Calculations on the reaction Si-O + HBr → Si-Br + H-O of one molecule with one Si-O bond in Si₂N₂O with an amorphous structure (3-bond average, typical sites) with r2SCAN on r2SCAN+rVV10 geometries (remark: the same calculation in r2SCAN+rVV10 missed its lab check on reaction energies; a learned potential made the glass; many such bonds gave no path; at some sites the attacked bond doesn't fully break) yield a net reaction energy E_rxn (reference: molecule in vacuum and empty glass matrix, negative values favorable) of 2.41 eV.

Calculations on CH₂C(C)CH* → CH₂C(C)C* + H* on Ru(101̄5) with RPBE//rev-vdW-DF2 (remark: not checked against measurements) yield a ΔE_r (each adsorbed species calculated separately) of 0.01 eV.

Calculations on the splitting of surface-bound Ta(NH₃)I₄ into surface-bound TaI₄ and NH₃ on the nitrogen-terminated (101̄1) face of the epsilon phase of TaN with RPBE//rev-vdW-DF2 (remark: this method puts whole depositions too far uphill) yield a ΔE_r (each adsorbed species calculated separately) of -0.54 eV.

With RPBE//rev-vdW-DF2, we obtain for the reaction Cu(CH3N(CH3)CH2CH(CH2)O)(dmap)* → Cu(dmap)* + CH3N(CH3)CH2CH(CH2)O* on Al-terminated θ-CuAl2(001) (dmap: 1-dimethylamino-2-propoxide) (remark: this method puts whole depositions too far uphill; a bond is so stretched that an adsorbate may be little more than its pieces; the surface itself rearranges) a ΔE_r (each adsorbed species calculated separately) of -1.45 eV.

Calculations on the reaction Al(dmap)(CH3)2* → Al(CH3)2* + dmap* on Al/Ni-terminated NiAl(110) (dmap: 1-dimethylamino-2-propoxide) with optB88-vdW//rev-vdW-DF2 (remark: this method puts whole depositions too far uphill) yield a ΔE_r (each adsorbed species calculated separately) of 0.46 eV.

With rev-vdW-DF2, we obtain for loss of one Br atom from adsorbed Al(CH₃)₂BrCl to the surface, forming Al(CH₃)₂Cl* and Br*, on Al-terminated Al₃Ta(110) (remark: this method puts whole depositions too far uphill) a ΔE_r (each adsorbed species calculated separately) of -0.29 eV.

With optB88-vdW//r2SCAN+rVV10, we obtain for the reaction [C12H28NSi]* + Hf(NMe2)4 → NMe2* + [C12H28NSi]Hf(NMe2)3* (Hf(NMe2)4 = tetrakis(dimethylamido)hafnium) at a full inhibitor layer of (dimethylamino)dimethyl(octyl)silane (bound by SiMe2(nOct)(NMe2) → SiC12H28N* + ½ H2; 1.3 per nm²) on Cu (111), bare (surface cell area 1.48 nm²) (remark: not checked against measurements) a ΔE_rxn (separated reactants → adsorbed products) of 0.17 eV.

With r2SCAN+rVV10//rev-vdW-DF2, we obtain for SiH₂* → SiH* + H* on Mo(321) (remark: not checked against measurements) a ΔE_r (each adsorbed species calculated separately) of -0.58 eV.

Calculations on the reaction O-H* + Ru(EtCp)(NC4H4) → O-Ru(NC4H4)* + EtCpH (Ru(EtCp)(NC4H4) = (ethylcyclopentadienyl)(pyrrolyl)ruthenium) on non-crystalline Ta₂O₅ with 4.7 surface OH groups per square nanometer (surface cell area 1.27 nm²) with HSE06-D3(BJ)//r2SCAN+rVV10 (remark: not checked against measurements; one patch of a glass that a learned potential made; the slab has a lower form) yield a ΔE_rxn (separated reactants → adsorbed products) of -0.33 eV, a reaction energy from the separated reactants to the separated products of 1.16 eV and an energy cost of desorbing the volatile by-product of 1.49 eV.

Calculations on the reaction H* + H* → H2(g) (recombinative desorption) at two bonded surface atoms (Si-H and Ge-H) on H-passivated Si(110) (1.25 nm² supercell) with HSE06-D3(BJ)//r2SCAN+rVV10 with a ωB97M-V cluster correction (remark: not checked against measurements; other bonds change too; the surface rearranged as it relaxed) yield an energy of reaction to the separated products of 1.93 eV, a ΔE(ads. products), pre-desorption reaction energy of 1.84 eV and an energy needed to release the adsorbed product into the gas phase of 0.08 eV.

Calculations on the reaction [S]* + Mo(NMe2)4 → NMe2* + [S]Mo(NMe2)3* (Mo(NMe2)4 = tetrakis(dimethylamido)molybdenum) at a full inhibitor layer of butanethiol (bound by BuSH → C4H9* + S* + ½ H2; 2.7 per nm²) on W (110), bare (surface cell area 1.48 nm²) with rev-vdW-DF2//r2SCAN+rVV10 (remark: not checked against measurements) yield a ΔE_rxn (separated reactants → adsorbed products) of -0.56 eV and a reaction energy from the separated reactants to the separated products of 1.62 eV.

With rev-vdW-DF2, we obtain for the reaction Ti(N(CH3)2)3(Cp)* → Ti(CH3NCH2)(N(CH3)2)2(Cp)* + H* on Si-terminated C54-TiSi2(111) (remark: this method puts whole depositions too far uphill) a ΔE_r (each adsorbed species calculated separately) of 0.16 eV.

With r2SCAN+rVV10//rev-vdW-DF2, we obtain for IrO(CH₂CHCH₂)* → Ir(CH₂CHCH₂)* + O* on Ir(211) (remark: this method puts whole depositions too far uphill) a ΔE_r (each adsorbed species calculated separately) of -0.75 eV.

Calculations on the reaction O-H* + RuCp2 → O-Ru(C5H5)* + CpH (RuCp2 = bis(cyclopentadienyl)ruthenium) on hydroxylated monoclinic ZrO2(-111), with 4.5 bridging OH per nm² (1.33 nm² cell) with ωB97M-V//r2SCAN+rVV10 (remark: not checked against measurements) yield a ΔE_rxn (separated reactants → adsorbed products) of 0.64 eV, a reaction energy from the separated reactants to the separated products of 2.23 eV, a reaction energy from the separated reactants to the separated products, with the surface annealed of 0.94 eV and an energy cost of desorbing the volatile by-product of 1.59 eV.

Calculations on the reaction In (second layer) + Si (top layer) → In (top layer) + Si (second layer) (direct exchange between the top two layers; the two bonded atoms swap places directly, with no adatom or vacancy to help) on clean Si(001)-2×1 with −1.5% in-plane biaxial strain (2.29 nm² supercell) with rev-vdW-DF2//r2SCAN+rVV10 (remark: not checked against measurements; its electronic state is in doubt; the surface rearranged as it relaxed) yield a net energy change on reaction, ΔE of -0.78 eV.

With r2SCAN+rVV10//rev-vdW-DF2, we obtain for the elementary step CH₃CN* → CH₂CN* + H* at the Al/Co-terminated (110) surface of CoAl (remark: not checked against measurements; the slab's lower magnetic state isn't used) a ΔE_r (each adsorbed species calculated separately) of 0.47 eV.